Q: What does DFT-r2SCAN give for an In-on-Hf substitution (InHf) (next to 6 S) in a sheet of SnHf₂S₅Se (1 in 6)?
A: The lattice parameter along the a axis is 3.642 Å, the length of lattice vector b is 19.34 Å, the separation of the outermost nuclei along the surface normal is 3.184 Å, the average distance from the dopant site to its 6 nearest neighbors is 2.636 Å and the areal strain based on area per atom is -0.271 %.